First-principles data

rev-vdW-DF2 gives Sb on B's site beside an adatom of H in free-standing monolayer h-BN (remark: depends on the cell's size; not checked against measurements) a binding energy of the complex (positive = bound) for neutral defects of 1.90 eV. rev-vdW-DF2 predicts that Hf on W's site beside O on Se's site in free-standing monolayer 2H-WSe2 (remark: not checked against measurements) has a binding energy of the complex (positive = bound) for neutral defects of 0.50 eV. r2SCAN+rVV10 gives 2O_Se (adjacent sites, opposite Se planes) in freestanding 1L 2H-MoSe2 (remark: not checked against measurements) a binding energy of the complex (positive = bound) for neutral defects of 0.20 eV. DFT-r2SCAN predicts that V_Al-V_Li divacancy in Al3Li (space group Pm-3m) (remark: not checked against measurements; its lowest form is 2 × Li vacancy plus Li on Al's site) has a binding energy of the complex (positive = bound) for 2 × Li vacancy and Li on Al's site of -0.02 eV.